Cs2PbZn2S4 in C2/m, +1.6% biaxial strain in the (001) plane, other dimensions held by HSE06 hybrid DFT -> calculated minimum direct band gap 2.618 eV, median optical transition energy 6.152 eV
MgMn2Cl6 in C2/m by rVV10 (remark: not the ground state) -> magnetic moment 1.11 Bohr magnetons per atom